Simulation summary

Formula; Symmetry; Case; Theory; C-S distance (in the most stable configuration found) [Å]
Cu; Fm-3m; interstitial-substitutional C-S pair (S on the Cu site), 108-atom host supercell; DFT-r2SCAN; 3.43